With PBE, we obtain for a sheet of ZnGe2O3 a mean distance to the nearest neighbour of 2.053 Å, a height between the outermost atoms of 2.023 Å, a lattice constant a of 5.288 Å, a lattice constant b of 16.02 Å and a mean distance from the Ge site to its 4 nearest neighbours of 2.103 Å.